HSE06 hybrid DFT predicts that a nearest-neighbor H_i–Ta_Hf pair in ordered Hf0.5Zr0.5O2 (space group Pc) (net spin moment: 1 μB for charge +1, 0 μB for charge 0, metastable defect configuration for charge +1) (remark: one charge is never the lowest (negative U); a lower electronic state was found; one vibration describes it poorly; such barriers missed their lab check, and real ones can be far lower) has a classical activation energy for electron capture at charge +1, from the CC diagram of 0.13 eV and a non-radiative electron-capture barrier by Marcus theory, starting from charge state +1 of 0.00 eV.